Computed values

Within HISS, Au9CuAg2 (space group Cmmm) is found to have an atomic volume of 17 Å³/atom.
Within HSE06+D3(BJ), In6TeS2Se3 (space group Cm) is found to have a calculated lowest direct band-gap energy E_dir of 1.261 eV and a directional harmonic mean hole mass ⟨1/m_h*⟩⁻¹ of 0.286 mₑ.
Within PBEsol, Al2In3As3Sb2 (space group Imm2) is found to have a bulk modulus B of 55 GPa.
Within r2SCAN+rVV10, the neutral Se vacancy (site 1 of 2) in ordered PbSe0.375Te0.625 (space group P-4m2) (32 atoms per supercell, pure elements as reference) is found to have a formation energy E_f of 2.8 eV.
Within PET-OMat-S (machine-learned potential), Ti3Se4 (titanium selenide) (space group C2/m) is found to have an atomic volume of 20 Å³/atom.
A (110) slab of MgRhCoSi (magnesium rhodium cobalt silicide) (space group F-43m) (8.2 Å thin film) was studied in vdW-DF3-opt2, where its calculated energy gap equals 0.0 eV.
Within HSE06, a (100) slab of Al2In3N2P3 (space group Imm2) (7.5 Å thin film) is found to have a surface energy per unit area of 0.8 J/m2.
Within r2SCAN, intermetallic LaPd6Cu6 (space group C2/m) is found to have a cell parameter a of 9.946 angstrom, a unit-cell parameter b of 8.832 angstrom and a lattice parameter c of 4.992 angstrom.